First-principles data

[r2SCAN] hexagonal MgTa4Se8 (P63/mmc, no. 194): CIE L* = 61, a* = 3, b* coordinate in CIELAB colour space = -3, colour coordinate C* (CIELAB) = 5
[r2SCAN] BaCa2Pd2 (C2/m): average Bader charge of Ba = 1.10 e, average Bader charge of Ca = 1.02 e, average Bader charge of Pd = -1.57 e